Calculated properties

With PET-OMat-S (machine-learned potential), we obtain for tetragonal GaZn₂Sc (No. 123) a formation energy from the elements of -0.4 eV atom⁻¹.
With HSE06, we obtain for Au2Sn3In (P-6m2) (remark: doubtful: it relaxed to a cell whose proportions differ from the given one's by over 8%) a volume of 24 A^3/atom.
Calculations on trigonal ordered ZrS₀.₅Se₀.₅Te (No. 156) with rVV10 yield a wavenumber of the lowest-lying optical phonon at the Brillouin zone centre (negative if imaginary) of 23.88 1/cm.
Calculations on orthorhombic PtIrMoW (No. 47) with SevenNet-l3i5 (machine-learned potential) yield an isotropic shear modulus μ (Hill approximation) of 103.7 GPa, a VRH Young's modulus of 279.8 GPa, a Poisson's ratio (Hill) of 0.349, a polycrystalline longitudinal elastic wave velocity vl of 4.976 km s⁻¹, a polycrystalline transverse sound velocity of 2.398 km s⁻¹ and a θD from the mean sound velocity of 322.9 K.
With r2SCAN, we obtain for tetragonal ordered Sc₀.₂In₀.₈N (No. 119) a wavenumber of the lowest-lying optical phonon at the Brillouin zone centre (negative if imaginary) of 77.43 1/cm.
Calculations on orthorhombic AuCuRb₂C₄ (No. 47) with GW (G0W0 from HSE06) yield a calculated minimum direct band gap of 3.782 eV.
With HSE06, we obtain for InAuSb2 (Pmm2) (remark: doubtful: the cells may differ in a second way, such as a distortion that only some of them made, so their differences needn't come from the stated change) a wavenumber of the lowest-lying optical phonon at the Brillouin zone centre (negative if imaginary) of 40.25 1/cm.
Calculations on tetragonal In₂ScLuN₄ (No. 139) (at 8 gigapascals) with PET-OMAD-S (machine-learned potential) yield a volume of 12 A^3/atom.
With HSE06, we obtain for tetragonal InAu₂Pd (No. 119) a near-Fermi-level density of states (DOS, window half-width ≈ 0.2 eV) of 0.311 states/eV per atom, a ⟨vF⟩ of 11.50 10⁵ m/s, an isotropic shear modulus μ (Hill approximation) of 23.49 GPa, a VRH Young's modulus of 66.66 GPa, a structural energy difference relative to the P4/mmm form of 4.72 meV atom⁻¹ and a Poisson's ratio (Hill) of 0.419.
Calculations on monoclinic ordered Al₀.₅In₀.₅NbO₄ (No. 8) with PET-OMAD-S (machine-learned potential) yield an isotropic shear modulus μ (Hill approximation) of 52.04 GPa, a VRH Young's modulus of 141.3 GPa, an ω_max(Γ) of the simulation cell of 916.2 1/cm, a ΔH_mix relative to AlNbO₄ (C2/m) and InNbO₄ (C2/m) of 44.93 meV atom⁻¹, a Poisson's ratio (Hill) of 0.358 and a polycrystalline longitudinal elastic wave velocity vl of 6.979 km s⁻¹.
Calculations on orthorhombic InScO₃ (No. 62) with r2SCAN yield a hole eff. mass (directional harmonic avg.) of 1.655 m_e and an ω_max(Γ) of the simulation cell of 663.1 1/cm.
Calculations on Ca6MgCd3In2 (I4mm) with LAK yield a calculated electronic band gap of 0.0 eV.